Simulation summary

α-cristobalite SiO2(101) with 4.9 single silanols per nm², then modified (added HCl: 3.7 per nm²), recoil ejection of HCl from the surface, kick along the outward normal to the group HCl as a whole, which has no covalent bonds to the surface and whose Cl is outermost, 1.63 nm² cell at 0 K, one trajectory after a recoil of 0.7592 eV / r2SCAN molecular dynamics / greatest force pulling the HCl back: 0.31 eV/Å / rise of the HCl at the greatest force: 0.900 Å / angle of its flight from the normal (as the HCl comes clear): 41 degrees / kinetic energy of its lateral motion (as the HCl comes clear): 0.10 eV / kinetic energy of its rotation and vibration (as the HCl comes clear): 0.00 eV / kinetic energy of the slab (as the HCl comes clear): 0.05 eV